Formula  Space group  System  Functional  Remark  Result  observed
monoclinic C2GeSi5  #8  -  LAK  -  density of states within about 0.2 eV of the Fermi level 0.169 states/eV per atom  -
hexagonal Ni2Ge (dinickel germanide)  #194  at 20 GPa  GGA-PBEsol  -  density of states within about 0.2 eV of the Fermi level 0.546 states/eV per atom  -
orthorhombic PdNiGeSi  #31  (001) in-plane biaxial strain of -1%  GGA-PBE  -  density of states within about 0.2 eV of the Fermi level 0.270 states/eV per atom  -
Si5C4Sn  R3m  at 1.5 GPa  GFN1-xTB (tight binding)  -  density of states within about 0.2 eV of the Fermi level 0.137 states/eV per atom  -
tetragonal AgNi  #123  -  r²SCAN  -  density of states within about 0.2 eV of the Fermi level 1.022 states/eV per atom; mean Fermi velocity 3.506 10⁵ m/s; spin polarisation near the Fermi level -67.03 %; largest spin moment on one atom 0.416 μB  -
antifluorite magnesium stannide  -  at 3 GPa  GGA-PBE  doubtful  density of states within about 0.2 eV of the Fermi level 0.073 states/eV per atom  -
tetragonal CoAl3  #123  under uniaxial strain of +2.4% in the [100] direction  RPBE  -  density of states within about 0.2 eV of the Fermi level 0.499 states/eV per atom; mean Fermi velocity 5.391 10⁵ m/s; energy relative to the unstrained cell 4.454 meV/atom; uniaxial stress, positive in tension 3.680 GPa  -
cubic V (vanadium)  #229  -  GGA-PBEsol  -  density of states within about 0.2 eV of the Fermi level 1.714 states/eV per atom; mean Fermi velocity 4.092 10⁵ m/s; Drude plasma energy (mean over directions) 8.439 eV; resistivity times mean free path, ρλ (mean over directions) 3.357 10⁻¹⁶ Ω m²  plasma energy = 5.2 eV
GeSi3C4  Pmm2  -  DFT-LDA  -  density of states within about 0.2 eV of the Fermi level 0.172 states/eV per atom  -
rhombohedral NiSnAs2  #160  under uniaxial strain of +2% in the [11-20] direction  GGA-PBEsol  -  density of states within about 0.2 eV of the Fermi level 0.638 states/eV per atom; mean Fermi velocity 5.110 10⁵ m/s  -
orthorhombic Pt3Zn3Sn2  #25  uniaxially strained by +2% along [100], zero transverse strain  DFT-LDA  -  density of states within about 0.2 eV of the Fermi level 0.304 states/eV per atom  -
rhombohedral Zn3In2  #166  -  GGA-PBE  -  density of states within about 0.2 eV of the Fermi level 0.312 states/eV per atom; Drude plasma energy (mean over directions) 7.642 eV; Drude plasma energy (in the basal plane) 7.892 eV; Drude plasma energy (along c) 7.116 eV; resistivity times mean free path, ρλ (mean over directions) 10.63 10⁻¹⁶ Ω m²; resistivity times mean free path, ρλ (in the basal plane) 10.34 10⁻¹⁶ Ω m²  -